{"compound": "Cu2NiSn", "space_group": "Pmmn", "system": "(100) surface, 6.4 Å film", "method": "MACE-MPA-0 (machine-learned potential)", "surface energy γ [J m-2]": 0.92}
{"compound": "(110) NaCl-type rubidium hydride surface", "system": "8.4 Å slab", "method": "r2SCAN+rVV10", "remark": "doubtful: it includes the strain energy of another functional's geometry", "surface energy γ [J m-2]": 0.33}
{"compound": "(11-20) InAlPAs surface", "space_group": "R3m", "system": "4.1 Å slab", "method": "PBE", "surface energy γ [J m-2]": 0.45}
{"compound": "(110) rutile-type rhodium dioxide surface", "system": "6.3 Å slab", "method": "r2SCAN", "surface energy γ [J m-2]": 1.45}
{"compound": "(001) orthorhombic TiNiSi surface", "space_group": "Pnma", "system": "10.5 Å slab", "method": "PBE", "surface energy γ [J m-2]": 2.60}
{"compound": "GaInO3", "space_group": "R-3", "system": "(0001) surface, 9.4 Å film", "method": "LDA", "remark": "doubtful: it includes the strain energy of another functional's geometry", "surface energy γ [J m-2]": 1.40}
{"compound": "(110) ZrGeTe4 surface", "space_group": "Cmc2_1", "system": "3.8 Å slab", "method": "PET-OMat-S (machine-learned potential)", "surface energy γ [J m-2]": 0.32}
{"compound": "(001) Hf2S3O surface", "space_group": "P2_1", "system": "19.7 Å slab", "method": "CHGNet 0.3.0 (machine-learned potential)", "surface energy γ [J m-2]": 0.56}
{"compound": "(010) Sb2STe2 surface", "space_group": "C2/m", "system": "4.1 Å slab", "method": "revPBE+D3(BJ)", "remark": "doubtful: it includes the strain energy of another functional's geometry", "surface energy γ [J m-2]": 0.40}
{"compound": "(010) BaZn2As2 surface", "space_group": "Pnma", "system": "4.2 Å slab", "method": "revPBE+D3(BJ)", "remark": "doubtful: it includes the strain energy of another functional's geometry", "surface energy γ [J m-2]": 0.98}
{"compound": "(10-10) Ga5AlN6 surface", "space_group": "P31m", "system": "4.8 Å slab", "method": "MACE-MPA-0 (machine-learned potential)", "surface energy γ [J m-2]": 1.65}
{"compound": "(11-20) Hf2CN surface", "space_group": "R-3m", "system": "4.8 Å slab", "method": "PBEsol", "surface energy γ [J m-2]": 3.69}
{"compound": "Zr4CN", "space_group": "Cmmm", "system": "(010) surface, 15.3 Å film", "method": "PBEsol", "surface energy γ [J m-2]": 2.08}
{"compound": "(11-20) CdBeSeTe surface", "space_group": "P3m1", "system": "8.3 Å slab", "method": "PET-OMAD-S (machine-learned potential)", "surface energy γ [J m-2]": 0.31}
{"compound": "TaC", "space_group": "F-43m", "system": "(110) surface, 17.0 Å film", "method": "r2SCAN", "surface energy γ [J m-2]": 2.38, "experimental value": "TaC (phase not stated): mean surface energy 1.29 J/m² (1373 K)"}
{"compound": "Ga5NP3As", "space_group": "Imm2", "system": "(100) surface, 7.5 Å film", "method": "PET-OMat-S (machine-learned potential)", "surface energy γ [J m-2]": 0.64}
{"compound": "(0001) Ga13C2 surface", "space_group": "R-3m", "system": "11.9 Å slab", "method": "PBEsol", "surface energy γ [J m-2]": 1.16}
{"compound": "(100) RhCo surface", "space_group": "Pmmn", "system": "5.2 Å slab", "method": "SevenNet-0 (machine-learned potential)", "surface energy γ [J m-2]": 2.05}
{"compound": "(110) rock-salt lanthanum monotelluride surface", "space_group": "Fm-3m", "system": "9.0 Å slab", "method": "SevenNet-l3i5 (machine-learned potential)", "surface energy γ [J m-2]": 0.56}
{"compound": "(001) Ba2IrO4 surface", "space_group": "I4/mmm", "system": "13.1 Å slab", "method": "r2SCAN", "remark": "doubtful: it includes the strain energy of another functional's geometry", "surface energy γ [J m-2]": 0.44}
{"compound": "LuCoMnSi2", "space_group": "I-4m2", "system": "(100) surface, 5.8 Å film", "method": "PET-OMat-S (machine-learned potential)", "surface energy γ [J m-2]": 1.99}
{"compound": "WN", "space_group": "P63/mmc", "system": "(10-10) surface, 7.3 Å film", "method": "MACE-MPA-0 (machine-learned potential)", "surface energy γ [J m-2]": 1.61}
{"compound": "(001) rock-salt scandium nitride surface", "space_group": "Fm-3m", "system": "11.2 Å slab", "method": "PBE", "remark": "doubtful: it includes the strain energy of another functional's geometry", "surface energy γ [J m-2]": 1.14}
{"compound": "(11-20) ZrTiN2 surface", "space_group": "R-3m", "system": "9.3 Å slab", "method": "PBE", "remark": "doubtful: it includes the strain energy of another functional's geometry", "surface energy γ [J m-2]": 2.61}